{"formula": "WMo₂S₅Te", "sg": "Cm, No. 8", "case": "freestanding sheet, 2-layer", "xc": "HSE12s", "theoretical band gap [eV]": 1.06}
{"formula": "NiPdAuZn", "sg": "Pmmm, No. 47", "xc": "DFT-PBEsol", "theoretical band gap [eV]": 0.00}
{"formula": "Ca₂Ag₃Au₅P₄", "sg": "Pm, No. 6", "xc": "DFT-HSE06", "theoretical band gap [eV]": 0.00}
{"formula": "HfTiMo₂N₄", "sg": "C2/m, No. 12", "xc": "DFT-r2SCAN", "theoretical band gap [eV]": 0.00}
{"formula": "Ti₂CoGe", "sg": "Pmc2₁, No. 26", "xc": "DFT-PBEsol", "theoretical band gap [eV]": 0.00}
{"formula": "Fe2CoNi2", "sg": "R-3m", "case": "(10-11) surface, 8.6 Å film", "xc": "r²SCAN+rVV10", "theoretical band gap [eV]": 0.00}
{"formula": "(1 1 0)-oriented Fe₄IrAl₅ surface", "sg": "P4/mmm, No. 123", "case": "4.1 Å thin film", "xc": "HISS", "theoretical band gap [eV]": 0.00}
{"formula": "CaSiN2", "sg": "I-42d", "case": "(110) surface, 7.4 Å film", "experiment": "bulk CaSiN2 (orthorhombic, Pbca): optical gap = 4.16 eV (approximate value, diffuse reflection spectrum)", "xc": "DFT-HSE06", "theoretical band gap [eV]": 3.71}
{"formula": "BaNiZnAs₂", "sg": "I4̄m2, No. 119", "xc": "vdW-DF3-opt1", "theoretical band gap [eV]": 0.00}
{"formula": "(101̄0)-oriented ZrPd₄Al₃ surface", "sg": "R3̄m, No. 166", "case": "6.3 Å thin film", "xc": "HSEsol", "theoretical band gap [eV]": 0.00}
{"formula": "WCoRh", "sg": "Imm2, No. 44", "xc": "HSE12s", "theoretical band gap [eV]": 0.00}
{"formula": "Nb5V", "sg": "C2/m", "case": "(010) surface, 20.4 Å film", "xc": "DFT-HSE06", "theoretical band gap [eV]": 0.00}
{"formula": "(1 0 0)-oriented BaMg₂AuAg surface", "sg": "I4mm, No. 107", "case": "6.7 Å thin film", "xc": "DFT-PBEsol", "theoretical band gap [eV]": 0.00}
{"formula": "Pd5Ag3", "sg": "Fmmm", "case": "(110) surface, 9.1 Å film", "xc": "DFT-HSE06", "theoretical band gap [eV]": 0.00}
{"formula": "Pt2Ni", "sg": "I4/mmm", "case": "(001) surface, 5.5 Å film", "xc": "HSEsol", "theoretical band gap [eV]": 0.00}
{"formula": "(1 0 1)-oriented Zr₂Ni₂Ag surface", "sg": "P4/mbm, No. 127", "case": "8.9 Å thin film", "xc": "DFT-HSE06", "theoretical band gap [eV]": 0.00}